First-principles data

SOGGA11 gives P substituting for Te (site 1 of 2) in W3Se2Te4 (P-6m2) (1 in 16) (remark: doubtful) a net spin moment of the cell of 0.000 μB and a largest spin moment on one atom of 0.000 μB. r²SCAN predicts that the point defect F_O in Fe2O3 (R-3c) (F doping level: 4.17%) has a lattice constant a of 5.105 Å, a lattice constant c of 13.81 Å, a mean distance from the doped site to its 4 nearest neighbours of 2.181 Å and a change in volume per atom of 20.14 %. r2SCAN+SOC gives Ag2Cu5 (R-3m) a density of states within about 0.2 eV of the Fermi level of 0.276 states/eV per atom. BEEF-vdW predicts that the point defect Cu_Ga⁰ in LaCuZnGa2 (I-4m2) (25-site supercell) has a density of states within about 0.4 eV of the Fermi level of 0.528 states/eV per atom. RS-DDH gives the point defect Ga_Tl⁰ in Li2TlGaSe4 (I-4) (64-site supercell) a theoretical widest gap near the Fermi level of 2.426 eV and a theoretical gap between filled and empty levels of 2.426 eV. HSE06 predicts that Zr2PtGe(010) surface (P21/m) (3.9 Å thick) (remark: doubtful: it includes the strain energy of another functional's geometry) has a surface energy of 1.9 J/m². HSE06 gives the point defect Te_Zn⁰ (site 6 of 7) in CdZn7SeTe7 (P1) (32-atom host supercell, chemical potentials taken from the elemental phases) (remark: doubtful: it includes the strain energy of another functional's geometry) a formation energy of 3.2 eV. r²SCAN gives Rh4Ni(100) surface (I4/m) (8.8 Å thick) a theoretical band gap of 0.0 eV.